First-principles data

| formula | space group | case | method | (101) surface energy (lowest-energy termination) [J/m2] |
|---|---|---|---|---|
| rhombohedral Y2ReIr3 | R-3m | face: (1 0 1) | r2SCAN | 1.51 |